r2SCAN+rVV10 run on Ba₃UVS₆ [#167], calculated at 300 K finished: frequency below which heat is carried (50%) = 35 cm-1, frequency below which heat is carried (90%) = 96 cm-1
r²SCAN run on bcc Cr, calculated at 300 K finished: frequency below which heat is carried (50%) = 183 cm-1, frequency below which heat is carried (90%) = 256 cm-1
r²SCAN run on Ag2In2GeO6 [C2/m], at 300 K finished: frequency below which heat is carried (50%) = 56 cm-1, frequency below which heat is carried (90%) = 189 cm-1
r2SCAN+rVV10 run on C₂₂H₁₂MnO₈ [#2], calculated at 300 K finished: frequency below which heat is carried (50%) = 46 cm-1, frequency below which heat is carried (90%) = 231 cm-1